At the PET-MAD, on structures that it relaxed and DFT didn't level, the (100) surface of NiSb3 in Im-3 (remark: on the second side of (100), C next to Ni, H to Ni and Sb) shows a CH<sub>4</sub> dissociation final-state energy E<sub>FS</sub> (adjacent fragments, ML potential energies and geometries) of 1.06 eV.